{"formula": "HBr on an AlN(10-10) slab terminated by one NH2 per top Al atom and one H per top N atom", "case": "coverage 1.08 per nm², intact", "xc": "HSE06-D3//r2SCAN+rVV10", "remark": "not checked against measurements; at best metastable, as a reacted form is lower in r2SCAN+rVV10", "adsorption energy (negative if bound) [eV]": -0.28}
{"formula": "adsorbate-free In2O3(111) in the bixbyite structure", "case": "Cl atom (in Cl3Ti; bonded to Ti; one of 2 alike) of reacted TiCl4 (split into Cl3Ti (on In and O) and Cl (on In)), coverage 0.56 per nm²", "xc": "PBEsol ΔSCF on r2SCAN+rVV10 geometries", "remark": "its lab check passed, but had no case like this; other products may be lower", "BE(Cl 2p3/2) relative to E_vac of the surface prior to adsorption (single-line experimental calibration) [eV]": 203.53}
{"formula": "gaseous RhCl(CO)", "case": "name: carbonylchlororhodium", "xc": "G0W0@ωB97X-D3(BJ)//ωB97X-D3(BJ)", "remark": "not checked against measurements; a ground state's spin is unsure", "BE of occupied level 13 (levels counted from the highest, degeneracies grouped) [eV]": 23.3, "BE of occupied level 14 (levels counted from the highest, degeneracies grouped) [eV]": 36.1}
{"formula": "[Pb(C6H4O7)(H2O)]2- (solvent: water)", "case": "distorted seesaw, singlet, ligand bound by 1 alcohol O and 2 carboxyl O; ligand, in any protonation state: citrate", "xc": "B3LYP-D4/C-PCM with no outer waters", "d(Pb–O, ligand alcohol) [Å]": 2.212, "shortest Pb–O(carboxyl) bond length [Å]": 2.349, "longest bonded Pb–O(carboxy) distance [Å]": 2.509, "length of the Pb–O(aqua) bond [Å]": 2.757}
{"formula": "first intermediate in the aqueous cleavage of the Si-Si bond of SiH(OSiH3)2-SiH3 (a cluster model of silicon's native oxide) by water (helped by NH3)", "case": "3 further explicit waters, etchant at 1 mol/L, associative path; at this point: adduct", "xc": "B3LYP-D4/C-PCM", "Si-Si bond distance (bond to the leaving group) [Å]": 2.354}
{"formula": "F-43m BP host with sulfur incorporated at 1.56% of the phosphorus lattice positions (6.7×10²⁰ cm⁻³)", "case": "periodic array of neutral dopants, at the undoped r2SCAN lattice", "xc": "r2SCAN meta-GGA", "remark": "not checked against measurements", "average linear lattice strain if the cell were allowed to relax [%]": -0.015, "fractional lattice constant change divided by dopant number density [Å3]": -0.22, "computed ΔEg from dopant-induced strain only [eV]": -0.001}
{"formula": "molybdenum phosphide (MoP)", "sg": "P-6m2", "case": "O at a vacancy trap on the P sublattice", "xc": "r2SCAN meta-GGA", "remark": "not checked against measurements", "log10 of the vacancy concentration per host atom required to trap 50% of the O at 100 °C": -37.7, "log10 of the vacancy concentration per host atom required to trap 50% of the O at 400 °C": -21.2, "log10 of the vacancy concentration per host atom required to trap 50% of the O at 800 °C": -13.6}
{"formula": "germanium (Ge)", "case": "defect pair of a substitutional tin atom and a substitutional sulfur atom, in its lowest form at each charge", "xc": "HSE06 hybrid DFT", "E_f(strained) − E_f(unstrained) for q = +2 at EF = E_VBM, hydrostatic ΔV/V0 = -1.5% [meV]": 92, "E_f(strained) − E_f(unstrained) for q = +2 at EF = E_VBM, hydrostatic ΔV/V0 = +1.5% [meV]": -90, "strain-induced change in formation energy of the defect in charge state +2 with the Fermi level at the valence band maximum, most favourable orientation, (001) biaxial strain of -2% [meV]": 348, "strain-induced change in formation energy of the defect in charge state +2 with the Fermi level at the valence band maximum, most favourable orientation, (001) biaxial strain of +2% [meV]": 185, "strain-induced shift in formation energy for the lowest-energy defect orientation, uniaxial stress along [110], -1% strain, q = +2, EF = E_VBM [meV]": 170, "strain-induced shift in formation energy for the lowest-energy defect orientation, uniaxial stress along [110], +1% strain, q = +2, EF = E_VBM [meV]": 43}
{"formula": "otherwise unpassivated InSb(110) surface", "case": "reaction PH3(g) + Cl* → PH2* + HCl(g) (exchange with a surface group; the molecule's H atom bonds to the surface group's Cl atom, and the rest of the molecule stays on the surface) at a surface In atom, a neighbouring Sb bears H, 1.80 nm² cell", "xc": "HSE06-D3(BJ)//r2SCAN+rVV10", "remark": "not checked against measurements; the barrier may be largely the molecule's release from another site; the saddle may be that of another motion", "activation barrier relative to the adsorbed state [eV]": 1.28, "apparent activation energy (TS relative to the separated reactants) [eV]": 0.30, "ΔE‡_rev (adsorbed products) [eV]": 0.00, "max(Ej − Ei) over all states i and later states j of the reaction path, including the desorbed state [eV]": 1.88}
{"formula": "amorphous InGaO_x (In/Ga = 1/2)", "case": "O atom (bonded to 3 Ga; 3.55 Å from the defect) at an O vacancy (charge 0; the missing O was bonded to 2 In and 2 Ga; nearest metals Ga at 1.5 Å, In at 1.8 Å, In at 2.2 Å, Ga at 2.5 Å and Ga at 3.7 Å)", "xc": "r2SCAN meta-GGA", "remark": "such values missed their lab check; a learned potential made the glass", "¹⁷O quadrupole coupling C_Q (eQV_zz/h) [MHz]": 6.03, "η (EFG)": 0.28}
{"formula": "tetragonal SrTiO3", "sg": "I4/mcm", "case": "Ag on Ti's site, charge -2, spin 1/2, about Ci symmetry, nucleus: O with 2 Ti at 1.88 to 2.01 Å and 2 Sr at 2.57 to 2.65 Å, 5.9 Å from the atom with the most spin, mean of 2 alike", "xc": "PBEsol on HSE06 geometries", "remark": "some of the distortion may be the host's own", "isotropic ¹⁷O HFCC [MHz]": -3.11, "anisotropic ¹⁷O hyperfine coupling constant b (A∥ = a + 2b) [MHz]": -1.02, "¹⁷O quadrupole coupling constant [MHz]": -0.44, "atomic spin population (Voronoi partitioning) [electrons]": 0.006}
{"formula": "cubic boron nitride", "case": "defect pair of hydrogen in an interstitial position and a carbon-for-boron substitution, charge +1, spin 1/2, about C3v symmetry, nucleus: N with 1 H at 1.04 Å and 3 B at 1.53 Å, 2.31 Å from the atom with the most spin", "xc": "r2SCAN on HSE06 geometries", "e²Qq/h (¹⁴N) [MHz]": 0.81, "atomic spin population (Voronoi partitioning) [electrons]": 0.195}
{"formula": "rock-salt MgO with 2 Ga for Mg and 2 Li for Mg in 16 formula units", "case": "lowest arrangement found, stress-free, space group P4/mmm, pseudocubic axes a ≤ b ≤ c, single domain at 0 K and fixed strain", "xc": "DFT-LDA", "remark": "not checked against measurements; r2SCAN+rVV10 misses the rise in permittivity seen in real (Be,Mg)O films", "dielectric constant along a between fields of ±1 MV/cm": 12.9, "induced polarization P_ind (1 MV/cm, E ∥ a) [μC/cm2]": 1.05, "volumetric energy density on charging to 1 MV cm⁻¹ along a [J/cm³]": 0.53}
{"formula": "Si32C16O48H32 supercell representing OSG (SiCOH) with one CH2 bridge per three oxygen bridges", "case": "reaction Si-C + H2S → Si-SH + H-C of one molecule with one Si-C bond, at one 1.86 Å bond picked as typical, with the attacked Si bonded to 2 O and 2 C, and the leaving C to 2 H and 2 Si at angles of 107°, 110° and 115° to the bond", "xc": "rev-vdW-DF2 on r2SCAN+rVV10 geometries", "remark": "barely checked against measurements; the glass is a bond-switching model; probably about 0.2 eV too low, to judge by coupled cluster on molecules", "ΔE‡ (relative to the separated gas molecule and glass) [eV]": 2.59, "activation energy relative to the molecule's lowest-energy state next to the bond [eV]": 3.05}
{"formula": "elementary step CHNH2* + * → CNH2* + H* on NiAl(100) with Al termination", "xc": "harmonic transition-state theory on rev-vdW-DF2", "remark": "this method missed its lab check on barriers", "log10 of the forward rate constant in s⁻¹ at 200 °C": 0.9, "log10 of the forward rate constant in s⁻¹ at 300 °C": 3.2, "log10 of the forward rate constant in s⁻¹ at 400 °C": 4.9, "lg(k_rev/s⁻¹) at 300 °C, site-normalised, unit coverages": 6.6}
{"formula": "monoclinic hafnium dioxide", "case": "defect pair of a zirconium-for-hafnium substitution and a sulfur-for-oxygen substitution, charge -1, spin 1/2, on the O site with 3 Hf at a mean 2.08 Å, about C1 symmetry, nucleus: Hf with 7 O at 2.05 to 2.26 Å, 5.6 Å from the atom with the most spin", "xc": "r2SCAN on HSE06 geometries", "atomic spin population (Voronoi partitioning) [electrons]": 0.004}
{"formula": "alpha-AlF3 (01-12), 5-fold coordinated site", "case": "ligand transfer F* + BCl3 → Cl* + BFCl2, which hands Cl to a top Al atom (originally bonded to 5 F; already with 1 Cl in place of as many F), 1.92 nm² cell", "xc": "ωB97M-V//r2SCAN+rVV10", "remark": "not checked against measurements; other bonds change too; the ligand ends on another atom", "energy of the separated products relative to the most strongly bound state found [eV]": 1.16}
{"formula": "gallium(III) nitride (GaN)", "sg": "P63mc", "case": "struck N lattice atom, wurtzite structure, bonded to 4 Ga, 192-atom cell at 0 K, kicked about 3° off [10-10], 59° from pointing at a bonded neighbour, on a line that passes 0.5 Å from the Ga atom 3.7 Å ahead, one trajectory after a recoil of 20.6 eV", "xc": "r2SCAN meta-GGA", "remark": "not checked against measurements", "excess potential energy ΔE_pot over the pristine lattice at the trajectory's highest-energy snapshot [eV]": 16.63}
{"formula": "Cr at the Σ5 (210)/[001] symmetric tilt GB in body-centred cubic Mo", "case": "one solute atom per 0.89 nm²", "xc": "RPBE", "remark": "the same calculation in r2SCAN missed its lab check", "segregation energy at the preferred site with respect to the substitutional position in bulk Mo (negative = exothermic) [eV]": -0.45}
{"formula": "Ti at the Σ5 (210)/[001] symmetric tilt GB in body-centred cubic W", "case": "one solute atom per 0.90 nm²", "xc": "r2SCAN meta-GGA", "remark": "not checked against measurements", "surface binding energy of the solute relative to a substitutional site in bulk W, negative for binding, for the site inherited from the cleaved boundary [eV]": -0.25}
{"formula": "HfZrO4", "sg": "Pc", "case": "La on Zr's site next to a vacancy of O, on the O site with 1 Hf + 2 Zr neighbours at a mean 2.11 Å, net spin 1 μB at charge 0 and 0 μB at charge -1", "xc": "DD-r2SCAN", "remark": "such values missed their lab check", "energy released on relaxing charge state 0 from the equilibrium geometry of charge state -1 to its own [eV]": 0.87, "S (q = 0, from the q = -1 geometry)": 21, "1D effective phonon energy ħΩ, charge 0, 0/-1 CCD [meV]": 33, "energy released on relaxing charge state -1 from the equilibrium geometry of charge state 0 to its own [eV]": 0.82, "S (q = -1, from the q = 0 geometry)": 20, "1D effective phonon energy ħΩ, charge -1, 0/-1 CCD [meV]": 32}
{"formula": "[Ti(HPO4)2(OH)2(H2O)]2- (solvent: water)", "case": "octahedral, singlet, ligand bound by 3 phosphoryl O, protonated at phosphoryl O ×2; ligand, in any protonation state: phosphate", "xc": "ωB97M-V/SMD//B3LYP-D4 with 12 explicit outer waters", "total charge on the outer waters from IAO population analysis [e]": -0.30}
{"formula": "hydroxylated (-111) surface of monoclinic ZrO2 with 4.5 bridging OH groups per nm²", "case": "C atom (bonded to 3 H and Al; C-Al 1.99 Å) of intact adsorbed AlMe2(OiPr), coverage 0.75 per nm²", "xc": "r2SCAN on r2SCAN+rVV10 geometries", "remark": "a bond of the surface opens", "Bader atomic charge q(C) in the electronic ground state [e]": -0.66, "final-state Bader charge of C, including the core-hole charge [e]": -1.35, "gain in QTAIM electron population of the adsorbate due to the core hole (exaggerates the charge transfer)": 0.12}
{"formula": "zircon-type hafnium orthosilicate", "case": "defect pair of a silicon-on-hafnium antisite defect and a nitrogen-for-oxygen substitution, charge -2, spin 1/2, about C1 symmetry, nucleus: Si with 1 N at 1.68 Å and 2 O at 1.77 to 1.79 Å, part of the defect and with the most spin", "xc": "DD-PBE0 on HSE06 geometries", "atomic spin population (Voronoi partitioning) [electrons]": 0.624}